Calculated properties

At the harmonic transition-state theory on optB88-vdW//rev-vdW-DF2 level, the reaction Al(CH3)2Cl* → Al(CH3)Cl* + CH3* on Al-terminated γ-TiAl(110) precovered with 7.3 Br per nm² (1.37 nm² cell) (remark: the same calculation in rev-vdW-DF2 missed its lab check on clean surfaces' barriers; the surface itself rearranges; the layer has a lower arrangement that the search missed; the barrier may be too high, as the path starts above the reactants' lowest state; may include a further rebuilding of the surface; may be too fast, as any rise to the separated fragments isn't counted) shows a log10 of the forward rate constant in s⁻¹ at 200 °C of 1.1, a log10 of the forward rate constant in s⁻¹ at 300 °C of 2.8 and a log10 of the forward rate constant in s⁻¹ at 400 °C of 4.1.
According to RPBE, diffusion of the interstitial H along the coincidence interface of Si-terminated CoSi2(111) with Si-terminated 3C-SiC(111) (periodic interface cell with 9:13 surface cells, 13.9° between the lattices, SiC strain 1.5% × 1.5%) (remark: the same calculation in r2SCAN missed its lab check; an idealized interface) has a ΔE_seg (reference: same defect in bulk CoSi₂, negative = segregation favored) of -1.05 eV.
According to DFT-r2SCAN, an O atom (bonded to 2 Ga and 1 Zn; 3.85 Å from the defect) at an O vacancy (charge +2; the missing O was bonded to 2 Ga and 1 Zn; nearest metals Ga at 1.9 Å, Ga at 2.2 Å, Zn at 2.5 Å, Ga at 3.4 Å and Ga at 3.5 Å) in amorphous gallium zinc oxide with an atomic Ga:Zn ratio of 2:1 (remark: such values missed their lab check; a learned potential made the glass) has an oxygen-17 quadrupolar coupling C_Q of 5.18 MHz and an asymmetry parameter η of the electric field gradient tensor of 0.70.
At the rev-vdW-DF2 level, NH-precovered Rh(111) (6.0 NH per nm²) with adsorbed Rh(CH₂CHCH₂)(CO)₂ (slab area 1.01 × 10⁻¹⁴ cm² per cell) (remark: the layer rearranges into a higher form than its reference, and a lower one may exist) shows a q_ads (Bader) of -0.34 e, an adsorbate-induced work function change of 0.30 eV and an ω_max of the adsorbate (harmonic) of 3111 cm^-1.
According to DFT-r2SCAN, an extra Ti atom in amorphous Ti38B25N37 (relaxed from the largest voids, mean over sites) (remark: a learned potential made the glass) has an atoms-in-molecules (AIM) charge on Ti in its relaxed site of 1.58 e, a Ti Bader volume at the local minimum of 9.2 Å³, a magnetic moment of Ti at its equilibrium site of 0 μB and a distance from Ti to its nearest neighbor at rest of 2.02 Å.
At the LAK on r2SCAN geometries level, an H atom (of a hydroxyl; nearest O at 0.982 and 1.80 Å; its O has In at 2.08 Å (which has 6 O), In at 2.29 Å (6 O), In at 2.51 Å (7 O)) at interstitial H (charge +1; as a hydroxyl; nearest metals Zn at 2.5 Å, In at 2.5 Å, Ga at 2.7 Å, In at 2.7 Å and In at 2.9 Å) in amorphous InGaZnO_x (In/Ga/Zn molar ratio 2/1/1) (remark: such values missed their lab check, which had only other elements; a learned potential made the glass; includes a lasting rearrangement of the glass) shows a C_Q(²H) of 0.237 MHz and an asymmetry parameter η of the electric field gradient tensor of 0.08.
At the PBEsol on r2SCAN geometries level, a zinc dopant on a silicon site (Zn(Si)) in titanium disilicide in Cmcm (lowest of the nonequivalent sites, elemental-reference or zero-vacancy-energy bounds for the rich limits, equilibrium with other compounds disregarded) (remark: not checked against measurements) shows a solution energy of Zn under Ti-rich conditions, relative to bulk Zn of -0.76 eV and a solution energy of Zn under Si-rich conditions, relative to bulk Zn of 0.25 eV.
According to optB86b-vdW, a bilayer of GaSe-type GaInS2 (S-Ga-In-S from the bottom) on SnS2 in AbC AccA stacking (anion positions in capital letters, lowest plane first, strained to remove the lattice mismatch) (remark: not checked against measurements) has a valence-band maximum (VBM) vs. vacuum above the slab of -6.668 eV and a conduction band edge Ec relative to the vacuum level on the upper side of -5.731 eV.
According to DFT-HSE06, the sulfur–hafnium complex (S(O)–Hf(Si)) in α-quartz silica (charge -1, spin 1/2, about C1 symmetry, nucleus: O with 1 Si at 1.59 Å and 1 Hf at 1.94 Å, 1.94 Å from the atom with the most spin) (remark: this charge is never the stable one) has a ¹⁷O HFC principal value Aii (lowest in magnitude) of -8.06 MHz, a principal component of A(¹⁷O) with the second-largest magnitude of -8.81 MHz, a largest-magnitude principal value of the ¹⁷O hyperfine tensor of -12.5 MHz and a core spin-polarisation contribution to A_iso(¹⁷O) of 0.57 MHz.
According to PBE0-D3(BJ) on a saddle from the learned potential OrbMol-v2, the gas-phase oxidative addition Ru(Me-amd)2(CO) + CH4 → RuH(Me-amd)2(CH3)(CO) (Me-amd: N,N'-dimethylacetamidinate) (remark: not checked against measurements; DFT didn't confirm this saddle) has an electronic energy of the transition state for step 1 of 2 on the singlet pathway relative to the separated reactants of 25.4 kJ mol⁻¹.
At the PBEsol ΔSCF on r2SCAN geometries level, Be on Ga's site next to O on As's site in zinc-blende GaAs in F-43m (charge 0, atom: Be with 3 As at 2.21 Å, part of the defect) (remark: such values missed their lab check, which had only other elements; one k-point can split like atoms by about 0.3 eV; less sure, as charge may have moved towards the hole) shows a Be 1s core-level binding energy shift relative to substitutional Be on the Ga site in charge state -1 of 0.66 eV.
According to optB88-vdW//rev-vdW-DF2, the reaction Al(iPr-amd)(CH3)2* → Al(CH3)2* + iPr-amd* on Co(0001) (iPr-amd: N,N'-diisopropylacetamidinate) (remark: the same calculation in rev-vdW-DF2 missed its lab check; the barrier may be far too high, as the path may not begin at the reactant's lowest pose; only an estimate, as no saddle converged) has a reaction barrier measured from the adsorbed reactant of 1.38 eV and an ETS − E(gas-phase reactant) of 0.09 eV.